ordered In₀.₁₂₅Al₀.₈₇₅N (No. 8), substitutional germanium impurity at the indium site (Ge_In), an ordered alloy / r²SCAN / distance from the Ge atom to its nearest neighbour, N (charge +1): 1.88 Å / displacement of the Ge atom from the lattice site (charge +1): 0.02 Å
a-HfO₂ (6.7 OH/nm²), HfCl4 adsorbed on a full inhibitor layer of pyrrole (bound by pyrrole + OH* → C4H4N* + H2O; 3.3 per nm²), 1.19 nm² cell / ωB97M-V//r²SCAN+rVV10 (remark: not checked against measurements; one patch of a glass that a learned potential made) / molecular adsorption energy (negative if bound): -1.03 eV
surface reaction SiCl₂F₂* → SiCl₂F* + F* on the Si-terminated MnP-type RhSi(011) surface (axes b < a < c) / rev-vdW-DF2 (remark: further bonds break past the saddle) / Si-F distance in the transition state (breaking bond): 1.69 Å / magnitude of the transition state's imaginary frequency (rigid slab): 147 cm-1 / net Bader charge on the adsorbate in the transition state: -0.29 e / zero-point correction to the forward barrier: -0.03 eV
La-doped wurtzite AlN with La on 16.7% of cation sites, (0001) film at -2% biaxial strain, one quasi-random Al40La8N48 cell / GGA-PBEsol (remark: not checked against measurements) / lattice constant a: 3.185 Å / lattice constant c: 5.262 Å
4H-carborundum, substitutional chlorine impurity at the carbon site (Cl_C), 4H polytype, charge 0, spin 1/2, on the hexagonal site of C, about Cs symmetry, nucleus: C with 4 Si at 1.88 to 1.89 Å, 4.38 Å from the atom with the most spin / HSE / isotropic ¹³C hyperfine coupling a: 22.0 MHz / axial ¹³C hyperfine coupling b (A∥ = a + 2b): 1.57 MHz / net spin on the atom (in its Voronoi cell): 0.017 electrons / net s spin on the atom (in its PAW sphere): 0.003 electrons / net p spin on the atom (in its PAW sphere): 0.008 electrons
a-SiO₂ (4.1 OH/nm²), reaction O-H* + MoOCl4 → O-MoOCl3* + HCl, 1.45 nm² cell, gas at 10 Pa / transition-state theory on optB88-vdW//r²SCAN+rVV10 (remark: r2SCAN+rVV10 missed its lab check on sticking probabilities; one patch of a glass that a learned potential made; the slab has a lower form) / Arrhenius activation energy of the reaction from the adsorbed state (250 °C): 0.41 eV / log10 of the rate constant of the reaction from the adsorbed state in s⁻¹ (250 °C): 8.3 / log10 of the reverse rate constant in s⁻¹ (250 °C): 11.5 / log10 of the reaction probability per collision (250 °C): -1.1
ZnO (P63mc) with Hf on 1.39% of the Zn sites (5.9×10²⁰ cm⁻³), periodic array of neutral dopants, at the undoped r2SCAN lattice, no spin-orbit coupling / TASK on r²SCAN geometries (remark: not checked against measurements) / dopant scattering potential for electrons (rms matrix element times cell volume, between states 0.40 Å⁻¹ apart and 0.54 eV from the band edge): 100 eV Å³
loss of one I atom from adsorbed WO₂I to the surface, forming WO₂* and I*, on Si-terminated WSi₂(112) in the tetragonal phase / harmonic transition-state theory on r²SCAN+rVV10//rev-vdW-DF2 (remark: the same calculation in rev-vdW-DF2 missed its lab check on barriers; the surface itself rearranges) / log10 of the backward rate constant in s⁻¹ (300 °C, per site at unit coverages): 10.9
Si vacancy near the interface of SiO2 on Si(001) under 1.5% biaxial compression, 2.1 Å into the Si from interface 1, at a site bonded to 4 Si, Fermi level at the VBM of Si, against Si / HISS (remark: one site in one model; not converged with the cell's size; not checked against measurements) / formation energy (charge +2): 1.97 eV
C (Fd-3m), interstitial Fe, charge -1, 1 unpaired electron / HSE (remark: rough, as its spin state depends on the k-points) / distance from Fe to C (the 7th nearest C): 1.82 Å / stretching force constant between Fe and C (the 7th nearest C): 17.6 eV/Å² / distance from Fe to C (the 8th to 9th nearest C): 2.03 Å / stretching force constant between Fe and C (the 8th to 9th nearest C): 7.8 eV/Å²
the Σ17 (410)[001] symmetric tilt grain boundary in fcc Au / r²SCAN + Landauer transport (remark: this method missed its lab check) / specific resistance: 0.196 fΩ m² / mean electron reflection probability: 14.8 % / Landauer conductance per area: 0.7531 ×10¹⁵ S/m²
aluminium (No. 225), cleavage fracture on a (111) plane decorated with Au_Al substitutional defects, 3.63 Au per nm² or 1 per 4 primitive cells of the plane, neutral cell, cut between atomic planes 2.30 Å apart / r²SCAN+rVV10 on r²SCAN geometries (remark: not checked against measurements) / relaxed work of separation (both faces together): 2.07 J/m²
an extra H atom in amorphous Ni50Zr50, in one cell, at the most stable site, with nearby atoms Zr 2.03, Zr 2.05, Zr 2.11, Zr 2.12 Å away / r²SCAN (remark: a learned potential made the glass) / Bader charge of H: -0.75 e / rough partial volume of H: 1.3 Å³ / largest displacement of a host atom (one of Ni): 0.67 Å
Cs (Fm-3m), r2SCAN structure / r²SCAN + spin-orbit coupling + Boltzmann transport with a constant mean free path (remark: not checked against measurements) / transverse orbital magnetoresistance Δρ/ρ (averaged over three axes, with field times mean free path at 100 T nm): 0.020 % / transverse orbital magnetoresistance Δρ/ρ (averaged over three axes, with field times mean free path at 1000 T nm): 0.54 % / longitudinal orbital magnetoresistance Δρ/ρ (averaged over three axes, with field times mean free path at 100 T nm): 0.024 % / longitudinal orbital magnetoresistance Δρ/ρ (averaged over three axes, with field times mean free path at 1000 T nm): 0.60 %
gas-phase dissociation VMe → V + CH3 / PBE0-D3(BJ)//ωB97X-D3(BJ) (remark: not checked against measurements; a ground state's spin is unsure) / bond dissociation energy at 0 K: 2.63 eV
gas-phase reaction InMe(NMe2)2 → InMe(NMe2) + NMe2 / PBE0-D3(BJ) / In-N distance to the leaving ligand in the reactant: 2.025 Å / total Wiberg-Mayer bond order to the leaving ligand: 0.89 / relaxed force constant of the bond that breaks: 278 N/m / Bader charge on the leaving ligand in the reactant: -0.55 e / electronic dissociation energy to unrelaxed fragments: 243 kJ/mol